Simulation summary

Calculations on Sc3MgRu2 in P4/mmm with r2SCAN + SOC (remark: not checked against measurements) yield a square of the intraband plasma energy along the a axis of 20.6 eV² and a cc component of the squared intraband plasma frequency, (ħω_p,cc)² of 24.6 eV². With RPBE, we obtain for Pb in Fm-3m (remark: not checked against measurements; the lattice has imaginary phonons at 295 K in one or more functionals) a Drude plasma frequency squared, (ħω_p,D)² of 75.1 eV². With PBEsol, we obtain for CuAuSn in I4/mmm (remark: not checked against measurements) a square of the intraband plasma energy along the a axis of 61.8 eV² and a cc component of the squared intraband plasma frequency, (ħω_p,cc)² of 32.4 eV². Calculations on D022 titanium trialuminide in I4/mmm (D0₂₂ phase) with r2SCAN (remark: not checked against measurements) yield a square of the intraband plasma energy along the a axis of 20.7 eV² and a cc component of the squared intraband plasma frequency, (ħω_p,cc)² of 17.1 eV². With PBEsol, we obtain for CrB-type scandium monosilicide (remark: not checked against measurements) a square of the intraband plasma energy along the a axis of 5.51 eV², a squared Drude plasma frequency (ħω_p)² along b of 8.39 eV² and a cc component of the squared intraband plasma frequency, (ħω_p,cc)² of 32.7 eV². With RPBE, we obtain for Al in Fm-3m (remark: not checked against measurements) a Drude plasma frequency squared, (ħω_p,D)² of 153 eV². Calculations on ε-Au3In (a < b setting) with r2SCAN + SOC (remark: not checked against measurements) yield a square of the intraband plasma energy along the a axis of 74.0 eV², a squared Drude plasma frequency (ħω_p)² along b of 58.1 eV² and a cc component of the squared intraband plasma frequency, (ħω_p,cc)² of 53.2 eV². With PBEsol, we obtain for Heusler MgNi2In in Fm-3m (remark: not checked against measurements) a Drude plasma frequency squared, (ħω_p,D)² of 43.7 eV². With RPBE, we obtain for NbPd2 in Immm (remark: not checked against measurements) a square of the intraband plasma energy along the a axis of 43.4 eV², a squared Drude plasma frequency (ħω_p)² along b of 32.8 eV² and a cc component of the squared intraband plasma frequency, (ħω_p,cc)² of 17.8 eV². With r2SCAN + SOC, we obtain for L12 PdCu3 (remark: not checked against measurements) a Drude plasma frequency squared, (ħω_p,D)² of 50.5 eV². Calculations on SrCu2Ga in R-3m with r2SCAN + SOC (remark: not checked against measurements) yield a square of the intraband plasma energy along the a axis of 48.0 eV² and a cc component of the squared intraband plasma frequency, (ħω_p,cc)² of 5.58 eV². With PBEsol, we obtain for bcc tantalum (remark: not checked against measurements) a Drude plasma frequency squared, (ħω_p,D)² of 82.9 eV². Calculations on 4H-Ag in P63/mmc with PBEsol (remark: not checked against measurements) yield a square of the intraband plasma energy along the a axis of 80.1 eV² and a cc component of the squared intraband plasma frequency, (ħω_p,cc)² of 81.5 eV². With RPBE, we obtain for hexagonal pentatitanium trisilicide (remark: not checked against measurements) a square of the intraband plasma energy along the a axis of 4.54 eV² and a cc component of the squared intraband plasma frequency, (ħω_p,cc)² of 8.23 eV². Calculations on HfNi2Si2 in I4/mmm with RPBE (remark: not checked against measurements) yield a square of the intraband plasma energy along the a axis of 20.5 eV² and a cc component of the squared intraband plasma frequency, (ħω_p,cc)² of 40.3 eV². Calculations on CrB-type CaSi in Cmcm with r2SCAN (remark: not checked against measurements) yield a square of the intraband plasma energy along the a axis of 7.42 eV², a squared Drude plasma frequency (ħω_p)² along b of 3.71 eV² and a cc component of the squared intraband plasma frequency, (ħω_p,cc)² of 11.1 eV².